Simulation summary

With r²SCAN+U and HSE06, we obtain for Ni2CaF6 in P-31m, no. 162 a static dielectric constant of 5.5.
Calculations on Ba2PdTiO6 in Fm-3m with r²SCAN with spin–orbit coupling (remark: The undoped crystal's own electrons and holes change the coefficient by 10 μV/K or more up to 10¹⁹ per cm³ at 600 K and up to 10²⁰ at 900 K, and the second set's often at heavier doping and lower temperature too. Those values, of which some even have their sign reversed, hang on the gap, and on giving electrons and holes the same relaxation time. r2SCAN usually makes a gap too narrow. HSE06 gives these bands a gap of 2.05 eV) yield a undoped Seebeck coefficient with scattering by density of states (600 K) of -752 μV/K and a undoped Seebeck coefficient with scattering by density of states (900 K) of -515 μV/K.
With r2SCAN, we obtain for W2MoSe6 in P-6m2 a powder d of 9.29 pm/V, a largest d with pump and harmonic polarised alike of 13.5 pm/V and a Miller ratio of 0.008 pm/V.
With r2SCAN, we obtain for RuRhSrO6 in P312, no. 149 a vibrational free energy (50 K) of 66 meV/atom, a vibrational free energy (100 K) of 64 meV/atom, a vibrational free energy (200 K) of 54 meV/atom, a vibrational free energy (298 K) of 37 meV/atom, a vibrational free energy (600 K) of -52 meV/atom and a vibrational free energy (1000 K) of -225 meV/atom.
With HSE06, we obtain for holes in thulium vanadate in I41/amd, no. 141 a Seebeck coefficient at 300 K (doping 1e+18 per cm³) of 705 μV/K, a Seebeck coefficient at 300 K (doping 1e+19 per cm³) of 507 μV/K, a Seebeck coefficient at 300 K (doping 1e+20 per cm³) of 310 μV/K and a Seebeck coefficient at 300 K (doping 1e+21 per cm³) of 132 μV/K.
Calculations on holes in Cs2Hg3Ge2S8 in P-1 with HSE06 with spin–orbit coupling yield a Seebeck coefficient at 300 K (doping 1e+18 per cm³) of 635 μV/K, a Seebeck coefficient at 300 K (doping 1e+19 per cm³) of 438 μV/K, a Seebeck coefficient at 300 K (doping 1e+20 per cm³) of 252 μV/K and a Seebeck coefficient at 300 K (doping 1e+21 per cm³) of 101 μV/K.
Calculations on Zr2N2S in P63/mmc, no. 194 (300 K) with r2SCAN yield a lattice thermal conductivity within one 100 nm grain (a) of 14 W/(m K), a lattice thermal conductivity within one 100 nm grain (b) of 14 W/(m K) and a lattice thermal conductivity within one 100 nm grain (c) of 6.0 W/(m K).
With r2SCAN, we obtain for Ba4AgAuO6 in Cmcm a mean phonon frequency (Ag) of 128 cm-1, a mean phonon frequency (Ba) of 103 cm-1, a mean phonon frequency (Au) of 145 cm-1 and a mean phonon frequency (O) of 331 cm-1.
Calculations on Al2SiS in I-42d, no. 122 with HSE06 with spin–orbit coupling yield a undoped Seebeck coefficient with scattering by density of states (900 K) of -943 μV/K.
Calculations on holes in Mg2Si5N8 in Cc, no. 9 with HSE06 with spin–orbit coupling yield a highest power factor over relaxation time (300 K) of 12 ×10¹⁰ W/(m K² s), a highest power factor over relaxation time (600 K) of 20 ×10¹⁰ W/(m K² s) and a highest power factor over relaxation time (900 K) of 21 ×10¹⁰ W/(m K² s).
With r²SCAN with spin–orbit coupling, we obtain for n-type carriers in ZnPSeS2 in C2/m, no. 12 a Seebeck coefficient at 600 K (doping 1e+18 per cm³) of -473 μV/K, a Seebeck coefficient at 600 K (doping 1e+19 per cm³) of -285 μV/K, a Seebeck coefficient at 600 K (doping 1e+20 per cm³) of -161 μV/K and a Seebeck coefficient at 600 K (doping 1e+21 per cm³) of -100 μV/K.
With r²SCAN and r²SCAN+rVV10, we obtain for ZnBaSe2 in Pnma, no. 62 a highest polar longitudinal frequency of 264 cm-1.